AgSi2P3 in No. 9, temperature: 600, bands: hse06, carriers: electrons, doping: 19 by r²SCAN's bands fitted to HSE06's (with spin-orbit coupling) -> energy gap Eg of the band structure used, at the HSE06+SOC level 0.88 eV
pyrite-type CdSe2 by r²SCAN's bands fitted to HSE06's (with spin-orbit coupling) -> energy gap Eg of the band structure used, at the HSE06+SOC level 1.47 eV
spinel ZnGa2O4, temperature: 300, bands: hse06, carriers: electrons, doping: 19 by r²SCAN's bands fitted to HSE06's (with spin-orbit coupling) -> energy gap Eg of the band structure used, at the HSE06+SOC level 4.40 eV
Hg4As3P5 in P1 by r²SCAN's bands fitted to HSE06's (with spin-orbit coupling) -> energy gap Eg of the band structure used, at the HSE06+SOC level 1.00 eV